{"formula": "Cl replacing Co at the Σ5 (310) symmetric tilt boundary about [001] in fluorite-structured CoSi2", "case": "areal solute density 1/0.89 nm⁻²", "xc": "RPBE", "remark": "not checked against measurements", "segregation energy at the most stable site, relative to a substitutional site in bulk CoSi2 (negative = favorable segregation) [eV]": -0.43}
{"formula": "Ti substituting for Si at the coincidence interface of Si-terminated CoSi2(111) with N-terminated WC-type TaN(0001)", "case": "one solute atom per 0.86 nm², matched at 7:12 surface cells, rotated by 10.9°, TaN strained by -2.2% and -2.2%", "xc": "RPBE", "remark": "not checked against measurements; an idealized interface, with no sites tried inside the TaN; a lower structure may exist; the clean interface may be only metastable", "segregation energy at the most stable site, relative to a substitutional site in bulk CoSi2 (negative = favorable segregation) [eV]": -2.02}